Zr8AlIn3 [Imm2] / MACE-MPA-0 (machine-learned potential) / isotropic aggregate V_S 2.647 km s⁻¹ / Debye temperature from elastic constants 314.4 K
LaCa₂SbO₆ [P2₁/c] / PBEsol / volume per atom 13.9 A^3/atom
Cd₂BeSeTe₂ [Imm2] / HSE06 / calculated maximum bandgap in the neighbourhood of the Fermi energy 1.781 eV / calculated occupied-unoccupied gap 1.781 eV
NiNbSi (001) surface [Pnma], t_film = 3.5 Å / vdW-DF-cx / density of states N(E) averaged over approximately E_F ± 0.2 eV 0.787 states/eV per atom
ZnRh₉W₂ [P4/mmm] / PBEsol / density of states N(E) averaged over approximately E_F ± 0.4 eV 0.765 states/eV per atom
GaZn₂Ag₈ [C2/m] / HSE06 (remark: doubtful: it includes the strain energy of another functional's geometry) / formation enthalpy -0.03 eV atom⁻¹
CuBaAs (100) surface [I4₁md], t_film = 4.4 Å / HSE06 (remark: doubtful: it includes the strain energy of another functional's geometry) / surface formation energy 0.65 J/m²
AlAgY [P31m], nickel at the silver position (NiAg) (next to 6 Al and 3 Y), sublattice concentration 1/9 / r2SCAN / density of states N(E) averaged over approximately E_F ± 0.4 eV 0.563 states/eV per atom
Na₂TiF₆ (sodium fluorotitanate) [P-31m] / PBE0 / calculated band gap 8.10 eV
TaNb2Al [P4/mmm], (110) surface, 7.2 Å film / PBEsol / work function φ 4.83 eV
ScPt3Al2 [P63/mmc] / r2SCAN+SOC (remark: doubtful: it includes the strain energy of another functional's geometry) / formation enthalpy -1.23 eV atom⁻¹
TeAsI [C2/m], neutral arsenic vacancy (VAs), 36-atom cell, chemical potentials of the pure elements / rVV10 / E_f 1.39 eV